First-principles data

formula, symmetry, case, method, remark, result
LiYTe2, P3m1, -, DFT (PBEsol), -, C13 17.81 GPa; C33 47.90 GPa; C44 1.44 GPa; Hill-averaged Poisson ratio 0.384
ScBi2SbS6, #1, -, hybrid DFT (HSE06), -, calculated Eg 2.40 eV
CdN6, C2, +1.2% uniaxial strain along [100], DFT (PBEsol), without LO-TO splitting, maximum zone-center phonon frequency (no LO-TO splitting) 2172 cm-1
RbK2Cu3As2, #166, -, DFT (r2SCAN), -, lattice parameter a 5.790 Å; cell length c 20.70 Å; mass density 4.179 g/cm3; average nearest-neighbor distance 2.761 Å; average distance d_avg from As to the 3 nearest atoms 2.337 Å
ordered Mg0.5Cd0.25Zn0.25O, #115, -, optPBE-vdW, -, formation energy per atom -2.13 eV atom⁻¹
Mn2InSbO6, #146, -, DFT (r2SCAN), not the ground state, V/N 11.9 Å³/atom
Mg6TeS5, #6, -, DD-r²SCANH, -, calculated Eg 3.77 eV
GeV2S4Se2, #164, -, r²SCAN+rVV10, -, formation energy per atom -0.77 eV atom⁻¹